Q: What does LDA give for a dilute Fe solute in ZrTi$_{2}$C$_{2}$ (space group R-3m, No. 166)?
A: The enthalpy of solution of Fe substituting for C is 0.16 eV, the heat of solution of iron on the carbon sublattice at the solubility limit is 1.02 eV and the Fe_C defect relaxation volume ΔV$_{rel}$ is 4.1 Å³.